Calculated properties

compound & symmetry & system & theory & remark & vacuum work function [eV] \\
\hline
rhombohedral Co₂CuSn₄ & R3̄m & (101̄1) surface, film thickness 7.0 Å & vdW-DF-C09 & - & 4.28 \\
tetragonal BaZrIr & P4/nmm & (100) surface, film thickness 11.7 Å & GGA-PBEsol & - & 2.85 \\
monoclinic Au₂Ag₃Zn₆ & C2/m & (100) surface, film thickness 12.5 Å & r²SCAN & doubtful & 4.37 \\
hexagonal NbNi₃ & P6₃/mmc & (0001) surface, film thickness 4.3 Å & r²SCAN+rVV10 & - & 4.98 \\